Computed values

When triclinic K2Mo2O7 (#2) is calculated with r2SCAN with the gap of HSE06, with independent particles, the Im(ñ) of the film at 532 nm is 0.00 and the film n at 532 nm is 1.98.
We ran r2SCAN with the gap of HSE06, with independent particles on monoclinic LiCaMgSiN3 (#12) and found that its Im(ñ) of the film at 532 nm is 0.00 and its film n at 532 nm is 2.11.
We ran r2SCAN with the gap of HSE06, with independent particles on GaTiTaO6 (Pna21) and found that its Im(ñ) of the film at 532 nm is 0.00 and its film n at 532 nm is 2.25.
When hexagonal Ba4Nb2O9 (#176) is calculated with r2SCAN with the gap of HSE06, with independent particles, the Im(ñ) of the film at 532 nm is 0.00 and the film n at 532 nm is 1.99.
We ran r2SCAN with the gap of HSE06, with independent particles on tetragonal RbLiZn2O3 (#136) and found that its Im(ñ) of the film at 532 nm is 0.00 and its film n at 532 nm is 1.87.
When triclinic Li3AlMo2O6(AsO4)2 (#2) is calculated with r2SCAN with the gap of HSE06, with independent particles, the Im(ñ) of the film at 532 nm is 0.00 and the film n at 532 nm is 2.03.
When orthorhombic CaTiO3 is calculated with r2SCAN with the gap of HSE06, with independent particles, the Im(ñ) of the film at 532 nm is 0.00 and the film n at 532 nm is 2.34.
When trigonal Na2TeO3 (#147) is calculated with r2SCAN with the gap of HSE06, with independent particles, the Im(ñ) of the film at 532 nm is 0.00 and the film n at 532 nm is 1.83.
When orthorhombic Pb2ZrS4 (#55) is calculated with r2SCAN with the gap of HSE06, with independent particles, the Im(ñ) of the film at 532 nm is 0.12 and the film n at 532 nm is 3.50.
When trigonal CaZn7O8 (#156) is calculated with r2SCAN with the gap of HSE06, with independent particles, the Im(ñ) of the film at 532 nm is 0.00 and the film n at 532 nm is 2.03.
When tetragonal Ba4Zr3TiO12 (#123) is calculated with r2SCAN with the gap of HSE06, with independent particles, the Im(ñ) of the film at 532 nm is 0.00 and the film n at 532 nm is 2.16.
We ran r2SCAN with the gap of HSE06, with independent particles on monoclinic Cu2MoO5 (#12) and found that its Im(ñ) of the film at 532 nm is 0.00 and its film n at 532 nm is 2.28.
We ran r2SCAN with the gap of HSE06, with independent particles on CaBi4O9 (P2/c) and found that its Im(ñ) of the film at 532 nm is 0.00 and its film n at 532 nm is 2.54.
When tetragonal ordered Ge0.5Si0.5S2 (#82) is calculated with r2SCAN with the gap of HSE06, with independent particles, the Im(ñ) of the film at 532 nm is 0.00 and the film n at 532 nm is 2.42.
We ran r2SCAN with the gap of HSE06, with independent particles on MgGa2GeN4 (Pmn21) and found that its Im(ñ) of the film at 532 nm is 0.00 and its film n at 532 nm is 2.23.
We ran r2SCAN with the gap of HSE06, with independent particles on Ba2GeAs2 (P21/c) and found that its Im(ñ) of the film at 532 nm is 1.48 and its film n at 532 nm is 3.56.